DFT results

ordered InSe$_{0.875}$S$_{0.125}$ (P3m1), neutral vacancy on the indium sublattice (site 2 of 8), 48-atom cell
functional: r2SCAN+D3(BJ)
average outward relaxation of the first-neighbor shell around the defect: -0.762 Å
largest displacement of a host atom: 1.375 Å

Al$_3$BP$_2$As$_2$ (Pmm2), neutral phosphorus antisite on the boron site, 72-atom cell
functional: r2SCAN
average outward relaxation of the first-neighbor shell around the defect: 0.263 Å
largest displacement of a host atom: 0.291 Å

ordered Zr$_{0.5}$Ti$_{1.5}$CSe (P3m1), neutral vacancy on the titanium sublattice (site 2 of 3), 32-atom cell
functional: r2SCAN
average outward relaxation of the first-neighbor shell around the defect: 0.123 Å
largest displacement of a host atom: 0.124 Å

Ru$_3$Pt$_2$ (I4/mmm), neutral ruthenium antisite on the platinum site, 25-atom cell
functional: r2SCAN
average outward relaxation of the first-neighbor shell around the defect: -0.029 Å
largest displacement of a host atom: 0.038 Å

Sc$_4$RuRh$_2$Sn (R$\bar{3}$m), neutral scandium antisite on the ruthenium site, 32-atom cell
functional: r2SCAN
average outward relaxation of the first-neighbor shell around the defect: 0.144 Å
largest displacement of a host atom: 0.179 Å

Ti$_4$CoBi$_2$ (C2/c), neutral vacancy on the bismuth sublattice, 28-atom cell
functional: r2SCAN
average outward relaxation of the first-neighbor shell around the defect: 0.015 Å
largest displacement of a host atom: 0.104 Å

Cd$_3$Zn$_3$S$_2$Se$_4$ (P3m1), neutral cadmium antisite on the zinc site (next to 3 S and 1 Se), 48-atom cell
functional: HSE06
average outward relaxation of the first-neighbor shell around the defect: 0.130 Å
largest displacement of a host atom: 0.160 Å

LaRh2P2 (P3221), neutral Rh-on-P antisite, 30-atom cell
functional: r2SCAN
average outward relaxation of the first-neighbor shell around the defect: 0.230 Å
largest displacement of a host atom: 0.537 Å

CoNiAs (P$\bar{6}$2m), neutral nickel antisite on the arsenic site (next to 3 Co and 6 Ni), 27-atom cell
functional: r2SCAN
remark: doubtful
average outward relaxation of the first-neighbor shell around the defect: 0.005 Å
largest displacement of a host atom: 0.069 Å

TiIrSi (P31m), neutral vacancy on the silicon sublattice (next to 6 Ir and 3 Ti), 27-atom cell
functional: r2SCAN
average outward relaxation of the first-neighbor shell around the defect: -0.118 Å
largest displacement of a host atom: 0.354 Å

Ti$_4$TaGe$_3$ (I4/mcm), neutral vacancy on the germanium sublattice (next to 2 Ta and 8 Ti), 32-atom cell
functional: r2SCAN
average outward relaxation of the first-neighbor shell around the defect: -0.035 Å
largest displacement of a host atom: 0.187 Å

SnAl2O4 (Ama2), neutral Al vacancy, 42-atom cell
functional: HSE06
average outward relaxation of the first-neighbor shell around the defect: 0.230 Å
largest displacement of a host atom: 1.592 Å